First-principles data

| crystal | case | functional | remark | gain of s electrons in the atom's sphere (relative to the same atom without the defect) |
|---|---|---|---|---|
| amorphous In-Ga-Zn oxide (In:Ga:Zn = 1:1:4) | Zn atom (with a share of the trapped electrons; neighbours O at 1.90, 2.03 and 2.14 Å; nearest metal In at 2.45 Å; 2.64 Å from the defect) at interstitial H (charge -1; as a hydroxyl; nearest metals Ga at 2.5 Å, Zn at 2.6 Å, Zn at 2.6 Å, In at 2.6 Å and Zn at 2.7 Å) | r²SCAN | a learned potential made the glass; it may ionize in a larger cell; metals trap two of the electrons, and in HSE06 such forms are almost never as stable as charge +1 | 0.11 |
| amorphous InGaZnO4 (cooled at 3 K/ps) | Ga atom (with a share of the trapped electrons; neighbours O at 1.89, 1.89 and 1.99 Å; nearest metal Zn at 2.50 Å; 1.43 Å from the defect) at an O vacancy holding one H (charge -1; as H on metal; the missing O was bonded to 2 Ga and 1 Zn; nearest metals Zn at 1.4 Å, Ga at 1.4 Å, Ga at 2.0 Å, Zn at 3.4 Å and Zn at 3.7 Å) | r²SCAN | a learned potential made the glass; it may ionize in a larger cell; metals trap two of the electrons, and in HSE06 such forms are almost never as stable as charge +1 | 0.10 |
| amorphous indium gallium zinc oxide with an atomic ratio of In:Ga:Zn = 4:2:3 | In atom (with a share of the trapped electrons; neighbours O at 2.17, 2.21 and 2.27 Å; nearest metal In at 2.89 Å; 3.73 Å from the defect) at interstitial H (charge -1; as a hydroxyl; nearest metals Zn at 2.4 Å, Zn at 2.4 Å, Ga at 2.5 Å, Zn at 2.6 Å and Ga at 2.8 Å) | r²SCAN | a learned potential made the glass; it may ionize in a larger cell; metals trap two of the electrons, and in HSE06 such forms are almost never as stable as charge +1 | 0.18 |
| amorphous indium gallium zinc oxide with an atomic ratio of In:Ga:Zn = 1:2:1 | In atom (with a share of the trapped electrons; neighbours O at 2.09, 2.15, 2.32 and 2.36 Å; nearest metal Ga at 2.67 Å; 1.62 Å from the defect) at an O vacancy (charge 0; the missing O was bonded to 1 In, 2 Ga and 1 Zn; nearest metals Ga at 1.6 Å, In at 1.6 Å, Zn at 1.9 Å, Ga at 3.2 Å and Ga at 3.2 Å) | r²SCAN | a learned potential made the glass; includes a lasting rearrangement of the glass | 0.11 |
| amorphous indium gallium zinc oxide with an atomic ratio of In:Ga:Zn = 1:3:2 | Ga atom (with a share of the trapped electrons; neighbours O at 1.83, 1.86 and 1.92 Å; nearest metal Ga at 2.40 Å; 1.61 Å from the defect) at an O vacancy holding one H (charge -1; as H on metal; the missing O was bonded to 3 Ga; nearest metals Ga at 1.6 Å, Ga at 1.8 Å, Ga at 2.1 Å, Ga at 3.4 Å and Ga at 3.6 Å) | r²SCAN | a learned potential made the glass; metals trap two of the electrons, and in HSE06 such forms are almost never as stable as charge +1 | 0.09 |
| amorphous In-Ga-Zn oxide (In:Ga:Zn = 2:1:1) | In atom (with a share of the trapped electrons; neighbours O at 2.10, 2.15, 2.15 and 2.18 Å; nearest metal In at 2.91 Å; 1.9 Å from the defect) at an O vacancy (charge 0; the missing O was bonded to 4 In; nearest metals In at 1.9 Å, In at 2.2 Å, In at 2.6 Å, In at 2.7 Å and Zn at 3.2 Å) | r²SCAN | a learned potential made the glass | 0.07 |
| glassy In2O3 | In atom (with a share of the trapped electrons; neighbours O at 2.14, 2.14, 2.16 and 2.45 Å; nearest metal In at 2.88 Å; 3.1 Å from the defect) at interstitial H (charge -1; as a hydroxyl; nearest metals In at 2.4 Å, In at 2.5 Å, In at 2.6 Å, In at 2.8 Å and In at 3.1 Å) | r²SCAN | a learned potential made the glass; the structure isn't a minimum in HSE06; metals trap two of the electrons, and in HSE06 such forms are almost never as stable as charge +1; includes a lasting rearrangement of the glass | 0.12 |
| amorphous In-Ga-Zn oxide (In:Ga:Zn = 10:1:1) | In atom (with a share of the trapped electrons; neighbours O at 2.13, 2.15, 2.18 and 2.59 Å; nearest metal In at 2.91 Å; 4.44 Å from the defect) at interstitial H (charge -1; as a hydroxyl; nearest metals Ga at 2.4 Å, In at 2.4 Å, Zn at 2.6 Å, In at 2.8 Å and In at 3.1 Å) | r²SCAN | a learned potential made the glass; metals trap two of the electrons, and in HSE06 such forms are almost never as stable as charge +1; includes a lasting rearrangement of the glass | 0.13 |
| amorphous gallium zinc oxide with an atomic Ga:Zn ratio of 1:1 | Zn atom (with a share of the trapped electrons; neighbours O at 1.95, 2.06 and 2.08 Å; nearest metal Zn at 2.41 Å; 2.5 Å from the defect) at interstitial H (charge -1; as a hydroxyl; nearest metals Ga at 2.5 Å, Ga at 2.5 Å, Zn at 2.5 Å, Zn at 2.6 Å and Zn at 2.8 Å) | r²SCAN | a learned potential made the glass; metals trap two of the electrons, and in HSE06 such forms are almost never as stable as charge +1 | 0.11 |
| amorphous indium gallium zinc oxide with an atomic ratio of In:Ga:Zn = 3:1:1 | In atom (with a share of the trapped electrons; neighbours O at 2.16, 2.20, 2.25 and 2.27 Å; nearest metal In at 2.78 Å; 1.99 Å from the defect) at an O vacancy holding one H (charge -1; as H on metal; the missing O was bonded to 3 In; nearest metals In at 1.8 Å, In at 2.0 Å, In at 2.5 Å, Zn at 2.6 Å and In at 3.6 Å) | r²SCAN | a learned potential made the glass; metals trap two of the electrons, and in HSE06 such forms are almost never as stable as charge +1 | 0.12 |
| amorphous In-Ga-Zn oxide (In:Ga:Zn = 2:1:2) | In atom (with a share of the trapped electrons; neighbours O at 2.20, 2.24, 2.24, 2.32 and 2.39 Å; nearest metal Zn at 2.87 Å; 1.86 Å from the defect) at an O vacancy (charge 0; the missing O was bonded to 2 In, 1 Ga and 1 Zn; nearest metals Zn at 1.5 Å, In at 1.9 Å, Ga at 2.5 Å, In at 2.6 Å and Zn at 3.1 Å) | r²SCAN | a learned potential made the glass | 0.09 |
| amorphous In-Ga-Zn oxide (In:Ga:Zn = 5:1:6) | In atom (with a share of the trapped electrons; neighbours O at 2.10, 2.16 and 2.23 Å; nearest metal Zn at 2.56 Å; 3.57 Å from the defect) at interstitial H (charge -1; as a hydroxyl; nearest metals In at 2.2 Å, Zn at 2.4 Å, Zn at 2.5 Å, In at 2.5 Å and In at 2.9 Å) | r²SCAN | a learned potential made the glass; metals trap two of the electrons, and in HSE06 such forms are almost never as stable as charge +1; includes a lasting rearrangement of the glass | 0.17 |